Relaxed structures from a DFT study of the etch step (*O)SiF3 + HF(g) + H2O(g) → *OH + H2O(g) + SiF4(g) (HF breaking the last Si-O back bond, with H2O as the proton's relay; once the site has reacted with 2 HF) on amorphous SiO2 with 1.4 free OH per nm²

They can include metastable forms, forms that only their symmetry keeps from distorting, and reference structures, such as a clean host or a free molecule. Many lattices were held, and may come from another functional. Learned potentials proposed many of the starting structures, and made any amorphous part.

A slab (4 F, 12 H, 58 O and 29 Si atoms), relaxed in r2SCAN+rVV10 with the first 34 atoms held:
103
Lattice="12.0481 0 0 -0.1842 12.0409 0 0 0 25" pbc="T T F"
H 6.495 8.504 6
H 1.397 2.37 6.221
H 5.891 4.253 6.189
H 11.44 11.547 6.235
O 0.269 11.591 6.618
O 0.771 2.226 6.933
O 8.161 3.645 7.092
H 10.633 4.226 7.212
Si 6.606 3.958 7.436
Si 6.571 8.685 7.449
Si 0.771 0.764 7.654
O 7.192 10.182 7.744
H 2.94 4.14 7.884
Si 9.444 3.98 8.027
O 5.941 2.668 8.148
O 7.549 7.546 8.092
O 5.076 8.57 8.086
O 2.237 0.405 8.21
O 6.488 5.182 8.481
O 9.145 0.083 8.704
O 11.695 0.874 8.784
O 9.067 5.368 8.81
O 3.884 10.753 8.875
O 9.703 2.679 8.951
Si 7.654 6.183 8.968
Si 7.948 10.878 9.001
Si 3.326 0.06 9.347
Si 10.2 1.178 9.301
Si 4.285 9.267 9.312
O 8.806 9.659 9.647
O 2.968 8.441 9.835
O 6.863 11.426 10.101
O 5.329 9.28 10.562
O 2.308 11.819 10.685
Si 3.053 4.292 9.374
O 3.108 5.883 9.55
O 4.468 1.137 9.634
Si 5.365 2.455 9.621
O 4.428 3.695 10.029
O 1.832 3.65 10.236
O 6.698 2.309 10.528
O 7.347 6.388 10.55
Si 2.898 7.045 10.628
O 10.334 1.046 10.884
O 1.469 6.898 11.334
Si 9.114 9.447 11.263
O 9.08 3.197 11.593
O 11.743 3.167 11.639
Si 1.296 3.35 11.749
O 4.148 7.096 11.665
O 10.555 10.026 11.681
Si 7.042 11.528 11.7
Si 7.669 2.461 11.775
O 8.997 7.903 11.774
Si 10.435 2.305 11.917
Si 5.038 8.429 11.945
Si 7.655 6.984 12.024
Si 1.962 0.292 12.148
O 7.973 10.283 12.079
O 8.118 0.856 12.212
O 1.964 1.937 12.244
O 6.468 7.973 12.51
O 0.264 11.825 12.455
O 11.354 6.017 12.644
H 10.79 6.797 12.568
O 5.716 11.808 12.572
O 1.537 4.666 12.708
Si 0.91 6.2 12.695
O 4.224 9.396 12.917
O 6.831 3.042 12.983
Si 11.216 10.748 12.996
O 7.799 5.864 13.196
O 2.782 11.675 13.238
O 10.316 1.664 13.362
O -0.021 9.598 13.8
Si 9.086 0.618 13.9
O 1.342 7.24 13.882
O 9.971 11.365 13.886
Si 3.538 10.422 13.952
Si 5.924 12.021 14.228
O 7.521 11.645 14.405
Si 7.061 2.645 14.554
F 9.923 7.863 14.556
Si 1.063 8.693 14.597
Si 7.132 5.647 14.705
O 5.902 1.505 14.788
O 8.467 1.888 14.812
O 5.662 6.257 14.785
O 2.445 9.547 14.762
O 4.759 11.075 14.84
O 7.041 4.098 15.234
H 5.512 7.113 15.242
O 8.17 6.371 15.74
H 7.659 10.38 15.683
Si 9.602 7.044 15.861
F 10.731 5.993 16.115
O 0.408 8.435 16.059
F 5.335 8.498 16.071
H 6.161 9.021 16.217
O 7.373 9.815 16.429
H 0.892 7.874 16.669
H 8.154 9.404 16.817
F 9.573 8.055 17.072

A slab (4 F, 12 H, 58 O and 29 Si atoms), relaxed in r2SCAN+rVV10 with the first 34 atoms held:
103
Lattice="12.0481 0 0 -0.1842 12.0409 0 0 0 25" pbc="T T F"
H 6.495 8.504 6
H 1.397 2.37 6.221
H 5.891 4.253 6.189
H 11.44 11.547 6.235
O 0.269 11.591 6.618
O 0.771 2.226 6.933
O 8.161 3.645 7.092
H 10.633 4.226 7.212
Si 6.606 3.958 7.436
Si 6.571 8.685 7.449
Si 0.771 0.764 7.654
O 7.192 10.182 7.744
H 2.94 4.14 7.884
Si 9.444 3.98 8.027
O 5.941 2.668 8.148
O 7.549 7.546 8.092
O 5.076 8.57 8.086
O 2.237 0.405 8.21
O 6.488 5.182 8.481
O 9.145 0.083 8.704
O 11.695 0.874 8.784
O 9.067 5.368 8.81
O 3.884 10.753 8.875
O 9.703 2.679 8.951
Si 7.654 6.183 8.968
Si 7.948 10.878 9.001
Si 3.326 0.06 9.347
Si 10.2 1.178 9.301
Si 4.285 9.267 9.312
O 8.806 9.659 9.647
O 2.968 8.441 9.835
O 6.863 11.426 10.101
O 5.329 9.28 10.562
O 2.308 11.819 10.685
Si 3.049 4.29 9.37
O 4.469 1.136 9.632
Si 5.362 2.456 9.621
O 3.12 5.882 9.555
O 4.421 3.693 10.031
O 1.82 3.643 10.216
O 6.686 2.324 10.539
O 7.317 6.403 10.538
Si 2.879 7.044 10.625
O 10.345 1.056 10.889
O 1.446 6.882 11.311
Si 9.114 9.451 11.263
O 9.072 3.21 11.578
O 11.745 3.184 11.665
Si 1.307 3.356 11.74
O 4.127 7.098 11.688
O 10.548 10.049 11.671
Si 7.044 11.53 11.704
Si 7.667 2.462 11.778
O 8.974 7.915 11.751
Si 10.429 2.323 11.907
Si 5.026 8.448 11.945
Si 7.661 6.994 12.005
Si 1.963 0.295 12.147
O 7.967 10.282 12.077
O 8.124 0.865 12.204
O 1.964 1.939 12.233
O 6.429 7.931 12.536
O 0.271 11.822 12.462
O 11.358 6.041 12.632
O 5.719 11.797 12.581
O 1.586 4.673 12.68
Si 0.908 6.201 12.691
O 4.198 9.398 12.915
O 6.846 3.028 13.007
Si 11.219 10.74 12.994
O 7.779 5.837 13.146
O 2.789 11.693 13.239
H 4.897 5.957 13.299
O 10.282 1.739 13.386
H 10.854 6.323 13.415
O -0.04 9.568 13.786
Si 9.066 0.608 13.921
O 1.356 7.237 13.868
O 9.999 11.414 13.869
Si 3.518 10.43 13.958
O 5.255 5.525 14.083
Si 5.94 11.986 14.245
O 7.536 11.659 14.39
Si 6.818 5.534 14.463
Si 7.042 2.624 14.581
F 8.699 8.56 14.574
Si 1.053 8.676 14.613
H 10.557 3.295 14.667
O 5.896 1.477 14.804
O 2.42 9.563 14.765
O 4.758 11.047 14.843
O 8.463 1.89 14.867
F 10.409 6.318 15.141
O 7.063 4.099 15.248
H 10.436 5.325 15.255
O 10.454 3.894 15.429
O 7.207 6.651 15.572
H 9.64 3.573 15.838
Si 7.891 8.067 15.829
O 0.524 8.394 16.107
F 6.786 9.137 16.137
H 11.836 7.778 16.191
F 8.86 8.01 17.057

A slab (10 H, 57 O and 28 Si atoms), relaxed in r2SCAN+rVV10 with the first 34 atoms held:
95
Lattice="12.0481 0 0 -0.1842 12.0409 0 0 0 25" pbc="T T F"
H 6.495 8.504 6
H 1.397 2.37 6.221
H 5.891 4.253 6.189
H 11.44 11.547 6.235
O 0.269 11.591 6.618
O 0.771 2.226 6.933
O 8.161 3.645 7.092
H 10.633 4.226 7.212
Si 6.606 3.958 7.436
Si 6.571 8.685 7.449
Si 0.771 0.764 7.654
O 7.192 10.182 7.744
H 2.94 4.14 7.884
Si 9.444 3.98 8.027
O 5.941 2.668 8.148
O 7.549 7.546 8.092
O 5.076 8.57 8.086
O 2.237 0.405 8.21
O 6.488 5.182 8.481
O 9.145 0.083 8.704
O 11.695 0.874 8.784
O 9.067 5.368 8.81
O 3.884 10.753 8.875
O 9.703 2.679 8.951
Si 7.654 6.183 8.968
Si 7.948 10.878 9.001
Si 3.326 0.06 9.347
Si 10.2 1.178 9.301
Si 4.285 9.267 9.312
O 8.806 9.659 9.647
O 2.968 8.441 9.835
O 6.863 11.426 10.101
O 5.329 9.28 10.562
O 2.308 11.819 10.685
Si 3.038 4.286 9.374
O 4.466 1.139 9.631
Si 5.361 2.46 9.622
O 3.095 5.88 9.557
O 4.414 3.695 10.027
O 1.812 3.649 10.232
O 6.684 2.334 10.537
O 7.339 6.422 10.539
Si 2.883 7.046 10.626
O 10.344 1.048 10.884
O 1.462 6.913 11.342
Si 9.113 9.448 11.266
O 9.068 3.192 11.594
O 11.727 3.172 11.665
Si 1.28 3.349 11.749
O 4.144 7.087 11.672
O 10.556 10.023 11.682
Si 7.043 11.526 11.703
Si 7.662 2.447 11.785
O 8.994 7.906 11.802
Si 10.418 2.299 11.93
Si 5.029 8.444 11.939
Si 7.65 6.987 12.026
Si 1.964 0.291 12.15
O 7.965 10.27 12.072
O 8.11 0.85 12.186
O 1.947 1.934 12.238
O 6.434 7.949 12.525
O 0.285 11.785 12.479
H 10.782 6.796 12.562
O 5.716 11.769 12.584
O 1.541 4.672 12.699
O 11.354 6.026 12.656
Si 0.908 6.203 12.702
O 4.179 9.388 12.893
O 6.833 3.002 13.011
Si 11.213 10.727 13.012
O 7.741 5.836 13.161
H 4.844 5.873 13.165
O 2.806 11.704 13.239
O 10.29 1.656 13.373
O -0.063 9.539 13.811
Si 9.081 0.595 13.945
O 5.184 5.38 13.921
O 1.367 7.227 13.893
Si 3.533 10.432 13.94
O 9.99 11.362 13.898
Si 5.952 11.972 14.244
Si 6.716 5.501 14.429
O 7.544 11.637 14.389
Si 7.044 2.61 14.588
Si 1.06 8.678 14.609
O 2.43 9.564 14.744
O 5.898 1.452 14.812
O 4.777 11.013 14.844
O 8.463 1.879 14.854
O 6.97 4.083 15.248
O 7 6.709 15.471
O 0.459 8.424 16.087
H 6.62 6.64 16.349
H 0.958 7.867 16.688

A slab (10 H, 57 O and 28 Si atoms), relaxed in r2SCAN+rVV10 with the first 34 atoms held:
95
Lattice="12.0481 0 0 -0.1842 12.0409 0 0 0 25" pbc="T T F"
H 6.495 8.504 6
H 1.397 2.37 6.221
H 5.891 4.253 6.189
H 11.44 11.547 6.235
O 0.269 11.591 6.618
O 0.771 2.226 6.933
O 8.161 3.645 7.092
H 10.633 4.226 7.212
Si 6.606 3.958 7.436
Si 6.571 8.685 7.449
Si 0.771 0.764 7.654
O 7.192 10.182 7.744
H 2.94 4.14 7.884
Si 9.444 3.98 8.027
O 5.941 2.668 8.148
O 7.549 7.546 8.092
O 5.076 8.57 8.086
O 2.237 0.405 8.21
O 6.488 5.182 8.481
O 9.145 0.083 8.704
O 11.695 0.874 8.784
O 9.067 5.368 8.81
O 3.884 10.753 8.875
O 9.703 2.679 8.951
Si 7.654 6.183 8.968
Si 7.948 10.878 9.001
Si 3.326 0.06 9.347
Si 10.2 1.178 9.301
Si 4.285 9.267 9.312
O 8.806 9.659 9.647
O 2.968 8.441 9.835
O 6.863 11.426 10.101
O 5.329 9.28 10.562
O 2.308 11.819 10.685
Si 3.037 4.286 9.374
O 4.466 1.14 9.631
Si 5.36 2.46 9.622
O 3.09 5.879 9.558
O 4.414 3.696 10.027
O 1.812 3.646 10.232
O 6.684 2.335 10.536
O 7.339 6.423 10.539
Si 2.883 7.046 10.626
O 10.345 1.048 10.884
O 1.462 6.916 11.345
Si 9.113 9.448 11.266
O 9.068 3.191 11.594
O 11.727 3.171 11.667
Si 1.28 3.348 11.75
O 4.145 7.086 11.671
O 10.556 10.022 11.685
Si 7.043 11.525 11.703
Si 7.662 2.445 11.784
O 8.994 7.906 11.803
Si 10.417 2.299 11.931
Si 5.029 8.444 11.939
Si 7.65 6.987 12.026
O 7.965 10.269 12.073
Si 1.964 0.29 12.15
O 8.109 0.849 12.184
O 1.947 1.933 12.239
O 6.434 7.949 12.525
O 0.286 11.785 12.48
H 10.779 6.793 12.564
O 5.715 11.768 12.584
O 1.541 4.672 12.698
O 11.354 6.024 12.655
Si 0.907 6.203 12.702
O 4.177 9.386 12.894
O 6.835 3 13.011
Si 11.213 10.727 13.014
H 4.84 5.864 13.148
O 7.741 5.836 13.161
O 2.807 11.703 13.239
O 10.288 1.656 13.374
O -0.063 9.54 13.815
Si 9.081 0.595 13.949
O 5.18 5.365 13.9
O 1.364 7.225 13.896
Si 3.532 10.431 13.94
O 9.991 11.362 13.901
Si 5.951 11.97 14.244
Si 6.707 5.496 14.421
O 7.543 11.636 14.389
Si 7.042 2.608 14.588
Si 1.059 8.677 14.611
O 2.428 9.563 14.745
O 5.896 1.449 14.811
O 4.777 11.01 14.843
O 8.461 1.878 14.858
O 6.964 4.081 15.246
O 6.977 6.706 15.464
O 0.46 8.419 16.089
H 6.599 6.632 16.343
H 0.927 7.814 16.667

A slab (10 H, 57 O and 28 Si atoms), relaxed in r2SCAN+rVV10 with the first 34 atoms held:
95
Lattice="12.0481 0 0 -0.1842 12.0409 0 0 0 25" pbc="T T F"
H 6.495 8.504 6
H 1.397 2.37 6.221
H 5.891 4.253 6.189
H 11.44 11.547 6.235
O 0.269 11.591 6.618
O 0.771 2.226 6.933
O 8.161 3.645 7.092
H 10.633 4.226 7.212
Si 6.606 3.958 7.436
Si 6.571 8.685 7.449
Si 0.771 0.764 7.654
O 7.192 10.182 7.744
H 2.94 4.14 7.884
Si 9.444 3.98 8.027
O 5.941 2.668 8.148
O 7.549 7.546 8.092
O 5.076 8.57 8.086
O 2.237 0.405 8.21
O 6.488 5.182 8.481
O 9.145 0.083 8.704
O 11.695 0.874 8.784
O 9.067 5.368 8.81
O 3.884 10.753 8.875
O 9.703 2.679 8.951
Si 7.654 6.183 8.968
Si 7.948 10.878 9.001
Si 3.326 0.06 9.347
Si 10.2 1.178 9.301
Si 4.285 9.267 9.312
O 8.806 9.659 9.647
O 2.968 8.441 9.835
O 6.863 11.426 10.101
O 5.329 9.28 10.562
O 2.308 11.819 10.685
Si 3.04 4.29 9.376
O 4.467 1.139 9.635
Si 5.363 2.46 9.623
O 3.087 5.882 9.559
O 4.414 3.695 10.026
O 1.815 3.655 10.243
O 6.689 2.34 10.537
O 7.346 6.416 10.539
Si 2.887 7.05 10.631
O 10.355 1.044 10.88
O 1.451 6.905 11.341
Si 9.115 9.459 11.263
O 9.08 3.186 11.611
O 11.728 3.178 11.674
O 4.13 7.101 11.676
O 10.56 10.032 11.679
Si 7.042 11.532 11.704
Si 7.667 2.444 11.788
Si 1.283 3.346 11.756
O 9.011 7.915 11.788
Si 10.429 2.286 11.932
Si 5.044 8.426 11.944
Si 7.67 6.98 12.02
O 7.964 10.273 12.074
Si 1.972 0.289 12.151
O 8.125 0.848 12.176
O 1.952 1.934 12.244
H 10.823 6.808 12.409
O 6.454 7.924 12.529
O 0.293 11.788 12.482
O 5.724 11.808 12.592
O 1.534 4.665 12.72
O 11.357 6.061 12.715
Si 0.934 6.205 12.714
O 4.236 9.397 12.918
O 6.845 3.003 13.016
Si 11.229 10.721 13.01
O 7.89 5.827 13.117
O 2.818 11.701 13.233
O 10.324 1.621 13.364
O -0.033 9.531 13.792
Si 9.106 0.577 13.947
O 1.398 7.219 13.905
Si 3.559 10.441 13.942
O 10.005 11.334 13.914
H 10.216 5.292 14.173
Si 5.966 12.01 14.254
O 7.553 11.637 14.388
Si 7.111 2.633 14.59
Si 1.086 8.678 14.609
Si 8.051 5.411 14.716
O 2.45 9.569 14.741
O 5.946 1.493 14.841
O 8.51 1.863 14.846
O 9.62 5.066 14.903
O 4.783 11.059 14.85
O 7.152 4.12 15.221
O 7.502 6.603 15.661
H 8.022 7.407 15.731
O 0.462 8.421 16.076
H 0.787 7.681 16.592
